## baddeleyite-type HfO2, Nb at the Hf position neighboring Ca at the Hf position, charge -2, spin 1/2, about C1 symmetry, nucleus: Hf with 7 O at 2.04 to 2.24 Å, 3.59 Å from the atom with the most spin
r²SCAN on HSE06 geometries results
remark: hardly checked against measurements for such a metal; the isotropic part lacks core polarization
¹⁷⁷Hf isotropic hyperfine parameter a_iso: 4.83 MHz
¹⁷⁷Hf anisotropic hyperfine parameter b (A∥ = a + 2b): 0.22 MHz